According to r2SCAN+rVV10, the (110) surface of Zr2Ni2GaSb (I-42d) (8.4 Å film) has a surface energy of 2.18 J/m².
According to r2SCAN+SOC, the (11-20) PtCaP surface (P63/mmc) (6.0 Å film) has a density of states within about 0.2 eV of the Fermi level of 1.013 states/eV per atom.
According to PET-MAD-S 1.6 (machine-learned potential), Pb7SnPd7 (Pm) has a formation energy of -0.30 eV per atom.
According to r2SCAN, a scandium-for-titanium substitution (next to 4 Co, 4 Mo and 6 Ti) in Co3MoTi4 (P4/mmm) (1 in 16) has a substitution energy of 0.68 eV.